Simulation summary

Formula, Symmetry, Case, Functional, Remark, Result
cubic Si, "Fd-3m, cubic", "Be on Si's site at the Frank partial of interstitial type, Burgers vector 1/3⟨111⟩, line along ⟨110⟩, fault plane (111), core structure: 5/7 ring, with every atom fourfold, one defect per 15.4 Å of line", r2SCAN, not checked against measurements, "transition level above the bulk valence band (0/-1, in the bulk) 0.10 eV; transition level above the bulk valence band (-1/-2, in the bulk) 0.29 eV"
hexagonal SiC, "P63mc, hexagonal", "B on Si's site at the C core of the basal 90° Shockley partial, 4H polytype, Burgers vector 1/3⟨1-100⟩, line along ⟨11-20⟩, glide plane (0001), core structure: glide set, with the single-period reconstruction, one defect per 12.3 Å of line", r2SCAN, not checked against measurements, "transition level above the bulk valence band (0/-1, at the core) 0.94 eV; transition level above the bulk valence band (0/-1, in the bulk) 0.12 eV"